* uncovered (110) surface of TiO<sub>2</sub> in the rutile structure, etch step *OH + *OH → *O + H2O(g) (H2O forming from OH and a neighbouring OH; once the site has reacted with 2 HCl), periodic surface cell, 1.15 nm² in area: r2SCAN+rVV10 (remark: sensitive to the slab's thickness) interatomic O-H distance in the activated complex (bond made by the reaction) 1.26 angstrom, oxygen-hydrogen distance in the transition-state geometry, for the bond that breaks 1.23 angstrom, r‡(O-Ti), shorter of two cleaved bonds 2.10 angstrom, O-Ti interatomic distance at the saddle point, longer of two bonds the reaction breaks 2.64 angstrom, lower limit of the imaginary vibrational frequency at the transition state 1323 cm⁻¹